Simulation summary

With GFN1-xTB (tight binding), we obtain for 21H-SiC ((0001)-plane biaxial strain: -2%) an average electron effective mass of 0.69 mₑ. When unstrained SiC (6H, P63mc) is measured, the electron mass is 0.61 m_e.
With rev-vdW-DF2, we obtain for orthorhombic SnO (space group Cmce) an average electron effective mass of 0.30 mₑ.
Calculations on monoclinic Ba2Sr4N3H3 (space group C2/m) ((010)-plane biaxial strain: +1.5%) with HSE yield an average electron effective mass of 0.60 mₑ.
With GGA-PBEsol, we obtain for trigonal Sc2GaF9 (space group P-3m1) (-3.6% strain along the [0001] axis, no transverse cell relaxation) (remark: doubtful: two programs disagree under PBEsol) an average electron effective mass of 3.78 mₑ.
With rev-vdW-DF2, we obtain for dimorphite (As4S3) (pressure: 1.5 GPa) an average electron effective mass of 0.72 mₑ.
Calculations on monoclinic Ba2SiSSe3 (space group P21/m) with GLLB-SC yield an average electron effective mass of 0.80 mₑ.
Calculations on tetragonal YBiO4 (space group I41/amd) (at the lattice parameters of YVO4) with GGA-PBEsol yield an average electron effective mass of 0.21 mₑ.
With rev-vdW-DF2, we obtain for NaZnI3 (space group C2/m) an average electron effective mass of 0.27 mₑ.
With PBEsol+U, we obtain for monoclinic Co2BiAsS2 (space group P21) (at the lattice parameters of Ir2BiAsS2) an average electron effective mass of 1.74 mₑ.
Calculations on hexagonal BiSF (space group P63mc) with LDA (remark: doubtful) yield an average electron effective mass of 0.40 mₑ.
With LDA, we obtain for tetragonal Mg4S2SeTe (space group I-42m) an average electron effective mass of 0.23 mₑ.
With PBEsol+D3(BJ), we obtain for orthorhombic CO2 (space group Pbcn) (pressure: 1.5 GPa) an average electron effective mass of 0.75 mₑ.
Calculations on tetragonal Y2O2Te (space group I4/mmm) ((110)-plane biaxial strain: +2%) with GGA-PBEsol (remark: doubtful) yield an average electron effective mass of 1.84 mₑ.
With rVV10, we obtain for SiH4 (space group I-43m) (-1.6% biaxial strain in the (111) plane) (remark: doubtful) an average electron effective mass of 0.82 mₑ.
Calculations on Li2HgGeS2Se2 (space group Fmm2) (+2% biaxial strain in the (001) plane, other dimensions held) with HSE yield an average electron effective mass of 0.20 mₑ.
Calculations on tetragonal V4Co5Sb5 (space group I-4) with r²SCAN (remark: doubtful) yield an average electron effective mass of 1.20 mₑ.
Calculations on monoclinic SnGeSi4N8 (space group Pm) (-0.5% strain applied along the [100] axis) with r²SCAN yield an average electron effective mass of 0.44 mₑ.
With GFN1-xTB (tight binding), we obtain for monoclinic ZrS3 (space group P21/m) (remark: doubtful: it relaxed to a cell whose proportions differ from the given one's by over 8%) an average electron effective mass of 0.88 mₑ.
With r2SCAN+D3(BJ), we obtain for triclinic C7H6FN3O4S2 (space group P1) (remark: doubtful) an average electron effective mass of 5.36 mₑ.
Calculations on trigonal GeP2O6F2 (space group P-3) (at the lattice parameters of SnP2O6F2) with rev-vdW-DF2 yield an average electron effective mass of 0.86 mₑ.
With r²SCAN, we obtain for triclinic C4H10Se (space group P1) ((010)-plane biaxial strain: +1%) (remark: doubtful) an average electron effective mass of 1.08 mₑ.
With r²SCAN, we obtain for hexagonal MgZrTe2 (space group P63/mmc) an average electron effective mass of 0.64 mₑ.
With AK13, we obtain for beta-SnSe ((001)-plane biaxial strain: -1.5%) an average electron effective mass of 0.21 mₑ.
With GGA-PBEsol, we obtain for T-YNbO4 (+2% biaxial strain parallel to (001), zero out-of-plane strain) an average electron effective mass of 2.08 mₑ.